AlMeCl2 adsorbed on Si(100)-(2×1), with one Cl on each dimer atom, coverage 0.85 × 10¹⁴ cm⁻², molecular state by RPBE-D3//r²SCAN+rVV10 (remark: not checked against measurements; counts from the monomer, though the vapour can be largely dimers; at best metastable, as a reacted form is lower in r2SCAN+rVV10) => adsorbate binding energy E_b (more negative = stronger binding) -0.31 eV
CH3OH adsorbed on δ-Ni2Si(100) (b < a < c setting) with Ni termination by optB88-vdW//rev-vdW-DF2 (remark: the same calculation in rev-vdW-DF2 missed its lab check) => adsorption energy ΔE_ads (exothermic negative) -0.86 eV, reaction energy to form it from the gases CH4, H2O and H2 0.29 eV
C2H6 adsorbed on Rh(211) by r²SCAN+rVV10//rev-vdW-DF2 (remark: the same calculation in rev-vdW-DF2 missed its lab check; the slab's lower magnetic state isn't used) => adsorption energy ΔE_ads (exothermic negative) -0.56 eV, formation energy with CH4(g) and H2(g) as reference states 0.25 eV
H2S adsorbed on hydroxylated α-Al2O3(0001), with 5.1 terminal OH and 5.1 bridging OH per nm², coverage 0.73 per nm², intact by rev-vdW-DF2//r²SCAN+rVV10 (remark: not checked against measurements) => adsorbate binding energy E_b (more negative = stronger binding) -0.43 eV
iPrOH adsorbed on amorphous SiO2 with 4.1 F per nm², coverage 0.69 × 10¹⁴ cm⁻², molecular state by HSE06-D3//r²SCAN+rVV10 (remark: not checked against measurements; one small patch, and a learned potential made the glass; the surface is metastable, as it has a lower form) => adsorbate binding energy E_b (more negative = stronger binding) -0.58 eV
HF on a β-Si3N4(0001) substrate with NH2 and NH areal densities of 6.0 and 6.0 nm⁻², respectively, coverage 0.67 × 10¹⁴ cm⁻², molecular state by HSE06-D3//r²SCAN+rVV10 (remark: not checked against measurements) => adsorbate binding energy E_b (more negative = stronger binding) -0.72 eV
Al(C2H5)F2* on Al/Rh-terminated RhAl(110) by optB88-vdW//rev-vdW-DF2 (remark: the same calculation in rev-vdW-DF2 missed its lab check) => adsorption energy ΔE_ads (exothermic negative) -2.03 eV, ΔE_f [Al(s), CH4(g), HF(g), H2(g) reference] -3.58 eV
HfCl4 adsorbed on Ru(0001), with a quarter layer of O in hcp hollows (2×2), coverage 0.99 per nm², intact by RPA@PBEsol//r²SCAN+rVV10 (remark: not checked against measurements) => adsorbate binding energy E_b (more negative = stronger binding) -2.41 eV
hexafluoroacetylacetone (enol) adsorbed on bare RuAl(110), coverage 1.00 × 10¹⁴ cm⁻², molecular state by r²SCAN+rVV10 (remark: this method missed its lab check) => adsorbate binding energy E_b (more negative = stronger binding) -2.52 eV
Hf(NMe2)4 adsorbed on bare monoclinic HfO2(-111), coverage 0.76 per nm², intact by RPBE-D3//r²SCAN+rVV10 (remark: not checked against measurements) => adsorbate binding energy E_b (more negative = stronger binding) -3.05 eV
CO2(ads) on Ir(111) by RPBE//rev-vdW-DF2 (remark: the same calculation in rev-vdW-DF2 missed its lab check) => adsorption energy ΔE_ads (exothermic negative) 0.10 eV, reaction energy to form it from the gases H2O, CH4 and H2 2.12 eV
Zn(ads) on Ni(111) by r²SCAN+rVV10//rev-vdW-DF2 (remark: the same calculation in rev-vdW-DF2 missed its lab check) => adsorption energy ΔE_ads (exothermic negative) -1.83 eV, formation energy relative to Zn(s) -0.15 eV